DFT results

formula  case  method  bond length from Cu to the ligand's phenolic O [Å]  d(Cu–OH) [Å]
monoanion [Cu(C6H5O2)(OH)]⁻ in water solution  linear, singlet, ligand bound by 1 phenolic O, protonated at phenolic O; ligand, in any protonation state: catecholate  B3LYP-D4/C-PCM with no outer waters  1.864  1.848